{"formula": "monoclinic HfO2", "sg": "P21/c", "case": "Al on Hf's site next to Zr on Hf's site, charge -1, atom: Zr with 7 O at 2.04 to 2.33 Å, part of the defect", "xc": "r2SCAN ΔSCF", "remark": "such values missed their lab check, which had only other elements", "Zr 3d BE shift referenced to the zirconium-on-hafnium defect with charge 0 [eV]": -0.07, "initial-state component of the Zr 3d XPS chemical shift, referenced to zirconium substituting for hafnium in the 0 charge state [eV]": -0.05, "final-state contribution to the Zr 3d core-level shift relative to Zr on the Hf site in charge state 0 [eV]": -0.02}